DFT results

Y$_{2}$Ni$_{7}$Zn$_{3}$ (P2/m) / r2SCAN meta-GGA / shortest Ni–Ni bond length 2.41 Å / Ni–Zn nearest-neighbor distance 2.43 Å / Y–Ni nearest-neighbor distance 2.75 Å
ordered Rb$_{0.5}$Na$_{0.5}$AgBr$_{2}$ (I222) / r2SCAN+rVV10 / electron effective mass along [100] 0.42 mₑ / effective electron mass in the b direction 0.49 mₑ / electron effective mass along c 0.82 mₑ
K$_{4}$Sn$_{9}$ (P2$_{1}$/c) / r2SCAN meta-GGA / formation energy from the elements -0.26 eV/atom
C28H29NO5 (P1) / HSE06 hybrid DFT / calculated smallest valence-to-conduction band separation at the same k-point 4.35 eV / calculated band gap in the presence of spin-orbit coupling 4.28 eV
PuRhAsH (P4/nmm) / r2SCAN meta-GGA / plasma energy ħω_p 1.20 eV / rms band velocity at the Fermi level 1.44 ×10⁵ m/s / ρλ 60.9 ×10⁻¹⁶ Ω m² / plasma frequency along the direction where it is lowest 1.16 eV / max. plasma freq. 1.28 eV / ρλ product along the best axis 59.4 ×10⁻¹⁶ Ω m²
Sc$_{2}$Pt$_{3}$Ge$_{2}$ (Pbam) / r2SCAN meta-GGA / Ge 4p PDOS per atom integrated over occupied states 3.1 / occupied Ge 4p band centre relative to E$_{F}$ -4.32 eV
Nb3Fe4B7 (Cmcm) / r2SCAN meta-GGA / mean Bader charge on niobium atoms 1.48 e / mean Bader charge on iron atoms 0.18 e / mean Bader charge on boron atoms -0.73 e
CsAg$_{2}$IBr$_{2}$ (P2$_{1}$/m) / r2SCAN+rVV10 shifted to the HSE06 gap / optical absorption edge at 1 μm⁻¹ (direct transitions only) 3.26 eV / calculated E$_{onset}$ − E$_{g}$ 0.14 eV / optical absorption edge at 10 μm⁻¹ (direct transitions only) 4.06 eV / direct absorption coefficient at 589 nm 0.00 per μm / ideal solar cell efficiency for a 0.5 μm thick absorber with direct absorption only 2.5 %
ordered YSb$_{0.2}$P$_{0.8}$ (R$\bar{3}$m) / r2SCAN meta-GGA / G-modulus 56.2 GPa / modulus of elasticity in tension 138 GPa / ν 0.23 / volumetric mass density 4.75 g cm⁻³ / bulk modulus −V(∂P/∂V) 84.4 GPa / universal anisotropy 0.51
KScSnBr$_{6}$ (P$\bar{3}$1c) / r2SCAN + SOC / magnitude of the valence-band spin splitting 0.00 meV / valence-band spin-splitting constant 0.00 eV Å / spin-splitting energy ΔE (CB) 0.00 meV / spin-splitting coefficient α$_{CB}$ 0.00 eV Å
Sr$_{3}$AlSn$_{3}$ (C2/m) / r2SCAN meta-GGA / mean Bader charge on strontium atoms 1.33 e / mean Bader charge on aluminum atoms 0.51 e / mean Bader charge on tin atoms -1.50 e
Ca$_{2}$LaNi (Cmcm) / r2SCAN meta-GGA / La–Ni nearest-neighbor distance 2.62 Å / Ca–Ni nearest-neighbor distance 3.05 Å
In$_{2}$SnTeO$_{8}$ (Cmmm) / r2SCAN shifted to the HSE06 gap / a-axis refractive index at 589 nm 2.01 / refractive index n$_{b}$ at 589 nm 1.96 / refractive index at 589 nm for light polarized along c 2.05
InAs3 (R-3m) / r2SCAN meta-GGA / V/N 23.5 A^3/atom
ZrNb$_{4}$Mo (C2/m) / r2SCAN meta-GGA / mean Bader charge on zirconium atoms 0.99 e / mean Bader charge on niobium atoms -0.02 e / mean Bader charge on molybdenum atoms -0.93 e
SrPtGa$_{2}$ (Cmcm) / r2SCAN meta-GGA / bulk modulus K 77 GPa